When rhombohedral Mg₂SSe (R-3m) is calculated with GGA-PBEsol, the calculated band gap is 1.9 eV. We ran HSE12s on trigonal SnW₄S₃Se₇ (P3m1) and found that its calculated band gap is 0.0 eV. When monoclinic NaSbOCl₄ (C2/m) is calculated with HSE06+D3(BJ), the calculated band gap is 3.0 eV. When tetragonal PtNi₂Zn (I-4m2) is calculated with HSE, the calculated band gap is 0.0 eV. When tetragonal Ga₂SiS (I-42d) (+1% uniaxial strain along [100]) is calculated with HSE, the calculated band gap is 2.1 eV. We ran AM05 on tetragonal Ga₂BiSb (P-4m2) and found that its calculated band gap is 0.0 eV. We ran LDA on rhombohedral SnGe₃ (R3m) and found that its calculated band gap is 0.0 eV. We ran HSE on orthorhombic PdNi₂AgSn₂ (Cmmm) and found that its calculated band gap is 0.0 eV. We ran GGA-PBEsol on rhombohedral ZnCd₃C₄N₈ (R-3m) and found that its calculated band gap is 2.0 eV. When CrB-type tantalum monoboride (-0.75% uniaxial strain along [001]) is calculated with HSE, the calculated band gap is 0.0 eV. Experiment gives unstrained TaB (Cmcm) a band gap of 0 eV (a metal, no gap). When Mg2Ni (C2/m) is calculated with HSE, the calculated band gap is 0.0 eV. When antiferroelectric potassium cyanide is calculated with SCAN0, the calculated band gap is 8.0 eV. We ran LDA on monoclinic ScSbSe₃ (P2₁/m) (+2% uniaxial strain along [100]) and found that its calculated band gap is 0.5 eV. When tetragonal MgSc₂SiN₄ (I-42m) is calculated with HSE, the calculated band gap is 3.7 eV. When tetragonal Na₂ZnSiTe₄ (I-4) is calculated with DSH, the calculated band gap is 2.8 eV. We ran r²SCAN+D3(BJ)-ATM on triclinic InBiTa₂O₈ (P-1) and found that its calculated band gap is 3.6 eV.